Simulation summary

r2SCAN run on IrAl [Pm-3m], Rh migration by the vacancy mechanism, on Al's site, paired with a vacancy of Al (remark: not checked against measurements; the ideal crystal is unstable in this method; an upper bound; activation energies built on it missed their lab check) finished: migration barrier (in all three dimensions) = 2.29 eV, top of the highest hop in which the guest moves (above the lowest guest-vacancy pair) = 1.71 eV
rev-vdW-DF2 run on clean p(2×2)-reconstructed Ge(100) surface with asymmetric dimers, band of the umbrella of CH3 bonded to N (4 modes per cell) at the reacting site after the step Hf(NEtMe)4 → Hf(NEtMe)3* + NEtMe*, cell covering 1.3 square nanometres (remark: the product may have lower forms) finished: harmonic wavenumber (intensity-weighted mean) = 1383 cm-1